Simulation summary

Task: estimate the r²SCAN+rVV10 result for the reaction C2H5O* + H2 → EtOH + H* at a full inhibitor layer of ethanol (bound by EtOH + OH* → C2H5O* + H2O; 5.4 per nm²) on amorphous Al₂O₃ with 7.2×10¹⁴ OH/cm² (cell footprint 1.11 nm²) (remark: one patch of a glass that a learned potential made; the reference surface relaxed to a lower form; the slab has a lower form).
Answer: dTS(H–O) of the bond formed in the reaction 1.33 Å, dTS(H–Al) of the bond formed in the reaction 1.77 Å, H-H separation in the transition state, bond broken in the reaction 0.91 Å, shorter of the two scissile oxygen–aluminum bond distances at the transition state 1.87 Å, longer of the two scissile O–Al bond lengths in the TS geometry 2.98 Å and lower bound on the magnitude of the imaginary vibrational frequency at the transition state 354 1/cm

Task: estimate the r²SCAN+rVV10 result for the reaction O-InMe2* + H2O + H2O → O-InMe(OH)* + CH4 + H2O (co-reactant's ligand exchange; following O-H* + InMe3 → O-InMe2* + CH4; the grafted In is bonded to one O and one OH of the surface) on α-cristobalite SiO2(101) with 4.9 single silanols per nm² (1.63 nm² cell).
Answer: d(H–O) at the TS (bond formed) 1.01 Å, d(H–C) at the TS (bond formed) 1.44 Å, d(In–O) at the TS (bond formed) 2.10 Å, TS bond length of the shorter of the two O–H bonds that are cleaved 1.23 Å, R(O-H) in the transition-state geometry, longer of the two bonds broken 1.58 Å and transition-state interatomic distance of the In–C bond broken in the reaction 2.32 Å

Task: estimate the r²SCAN+rVV10 result for the reaction HCOOH → O2CH* + H* (by O-H scission) on amorphous HfO₂ with 6.7×10¹⁴ OH/cm² (cell footprint 1.19 nm²) (remark: one patch of a glass that a learned potential made; the saddle may be that of another motion).
Answer: dTS(H–O) of the bond formed in the reaction 1.45 Å, dTS(O–Hf) of the bond formed in the reaction 3.50 Å, O–H separation at the saddle point for the bond that breaks 1.05 Å and lower bound on the magnitude of the imaginary vibrational frequency at the transition state 26 1/cm